Task: estimate the DFT (PBEsol) result for the (0001) surface of D019 Fe3Ga (space group P63/mmc) (8.2 Å film).
Answer: total magnetic moment per atom 1.74 μB/atom